[r2SCAN+rVV10] amorphous Sn42Ga29In15Zn14 oxide (remark: a learned potential made the glass; this method failed its lab check; its conductivities tend to be low): thermal conductivity at 300 K from Allen-Feldman theory = 0.839 W/(m·K), D_th at 300 K = 0.328 mm²/s
[DFT-r2SCAN] Sn₀.₅₇Ga₀.₃₄Ge₀.₀₉Ox glass (remark: a learned potential made the glass): ε_s = 14.084
[DFT-r2SCAN] non-crystalline Zr–Cu (76 at.% Zr and 24 at.% Cu) (remark: a learned potential made the glass): mass density = 6.87 g/cc
[DFT-r2SCAN] non-crystalline Cu–Y–Al–Si (56 at.% Cu, 21 at.% Y, 8 at.% Al and 15 at.% Si) (remark: a learned potential made the glass): DC electrical resistivity at 300 K in the Kubo–Greenwood formalism = 182 μΩ cm
[r2SCAN+rVV10] silicon aluminum oxynitride glass (Si₀.₇Al₀.₃O₁.₁₀₅N₀.₄₉₇) (remark: a learned potential made the glass): ⟨Z*⟩ of Al = 2.77 e, ⟨Z*⟩ of N = -2.14 e, ⟨Z*⟩ of O = -1.82 e, ⟨Z*⟩ of Si = 3.22 e
[r2SCAN+rVV10] Zn₀.₇Si₀.₃Ox glass (remark: a learned potential made the glass; this method failed its lab check; its conductivities tend to be low): thermal conductivity at 300 K from Allen-Feldman theory = 0.657 W/(m·K), D_th at 300 K = 0.274 mm²/s
[r2SCAN+rVV10] amorphous Hf87Si13 oxynitride with 7% N (remark: a learned potential made the glass): high-frequency dielectric constant = 4.37, ε(0) = 19.2
[r2SCAN+rVV10] amorphous Si68B32 oxynitride with 50% N (remark: a learned potential made the glass): high-frequency dielectric constant = 2.95, ε(0) = 5.45
[a learned potential] As–Se glass (58 at.% As and 42 at.% Se): mass density = 4.308 g/cc, total atom concentration = 33.855 atoms/nm³, MCN = 2.590
[DFT-HSE06] aluminum-silicon-oxygen glass (25 at.% Al, 12.5 at.% Si and 62.5 at.% O), V_O (remark: this method failed its lab check; a learned potential made the glass; HSE06 spreads holes too much in silica): σ of ε(+2/+1) − E_VBM over sites = 0.60 eV, σ of ε(+1/0) − E_VBM over sites = 0.77 eV, σ of ε(0/-1) − E_VBM over sites = 0.63 eV, σ of ε(-1/-2) − E_VBM over sites = 0.36 eV, σ of ε(+2/0) − E_VBM over sites = 0.39 eV, σ of ε(0/-2) − E_VBM over sites = 0.25 eV
[DFT-HSE06] aluminum-nitrogen-oxygen glass (42.9 at.% Al, 14.3 at.% N and 42.9 at.% O), Naᵢ, mean over sites (remark: this method failed its lab check in oxides; a learned potential made the glass; the carrier often lies away from the defect): (+/0) donor level above the valence band = 4.41 eV, (+/0) donor level below the conduction band = 0.16 eV
[r2SCAN+rVV10] B–C–N glass (45 at.% B, 10 at.% C and 45 at.% N, 1.925 g/cc) (remark: a learned potential made the glass; this method failed its lab check; its conductivities tend to be low): thermal conductivity at 300 K from Allen-Feldman theory = 1.32 W/(m·K), D_th at 300 K = 0.795 mm²/s